crystal & theory & remark & result \\
\hline
Fm-3m Au(111) on R-3m NiBr2(0001), fit 2 & r2SCAN+rVV10 & this method failed a lab check: work of separation & work of separation 0.470 J/m^2 \\
cubic GaP(110) on an orthorhombic GeSe(001) substrate & r2SCAN+rVV10 & - & work of separation 0.628 J/m^2; shortest distance across the interface 2.42 Å; interface dipole 0.623 eV \\